First-principles data

DD-PBE0 on HSE06 geometries predicts that interstitial N (N_{i}) in baddeleyite (zirconium(IV) oxide) (charge 0, spin 1/2, about C1 symmetry, nucleus: Zr with 7 O at 2.05 to 2.35 Å and 1 N at 2.74 Å, 2.74 Å from the atom with the most spin) (remark: this charge is never the stable one; the isotropic part lacks core polarization) has an anisotropic component (A∥ − A_iso)/2 of the ⁹¹Zr hyperfine tensor of -0.68 MHz.